Calculations on a neutral Y monovacancy (VY) in rhombohedral La3 Sc1 Se8 Y3 (#166) (30 atoms per supercell, pure elements as reference) with r²SCAN (remark: doubtful) yield a defect formation energy of 1.88 eV.

With LDA, we obtain for a neutral N vacancy in In2Al2NP3 (P3m1) (32-atom cell, from the pure elements) (remark: doubtful: it includes the strain energy of another functional's geometry) a defect formation energy of 1.02 eV.